Simulation summary

HSE06 predicts that TiSnO4 [Cmmm] has a computed minimum direct band gap of 3.40 eV and a computed band gap including spin-orbit coupling of 3.41 eV.

HSE06 predicts that CsMnBi [P4/nmm] has a computed minimum direct band gap of 1.27 eV.

HSE06 gives ScTi(BO3)2 [P-1] a computed minimum direct band gap of 2.96 eV, a ρ of 3.60 g/cm³ and an E_compound − E_competing phases of -9 meV/atom.

HSE06 gives B5As4P [I-4m2] a computed minimum direct band gap of 1.60 eV, a computed band gap including spin-orbit coupling of 1.53 eV, a ρ of 4.86 g/cm³ and an E_compound − E_competing phases of 30 meV/atom.

r2SCANh gives Sr4As2O [I4/mmm] a computed minimum direct band gap of 2.08 eV, a computed band gap including spin-orbit coupling of 1.94 eV, a ρ of 4.47 g/cm³ and an E_compound − E_competing phases of -44 meV/atom.

HSE06 predicts that Mg3(SeO4)2F2 [P21/c] has a computed minimum direct band gap of 6.17 eV, a ρ of 3.39 g/cm³ and an E_compound − E_competing phases of 1 meV/atom.

HSE06 gives ReCoSi3 [Pbcn] a computed minimum direct band gap of 0.29 eV.

HSE06 gives TlIn5P6 [P31m] a computed minimum direct band gap of 1.13 eV.